{"compound": "TaH2(CH3O)3 + AlH3 → TaH3(CH3O)2 + AlH2(CH3O) (gas-phase ligand exchange)", "method": "ωB97X-D3(BJ)", "ΔS_rxn at 298 K and 1 bar [J/(mol K)]": 28.5, "ΣZPE(products) − ΣZPE(reactants) [kJ mol⁻¹]": 2.8}
{"compound": "AlH2(CH3) + SiH4 → AlH3 + SiH3CH3 (gas-phase ligand exchange)", "method": "ωB97X-D3(BJ)", "ΔS_rxn at 298 K and 1 bar [J/(mol K)]": -12.5, "ΣZPE(products) − ΣZPE(reactants) [kJ mol⁻¹]": 1.1}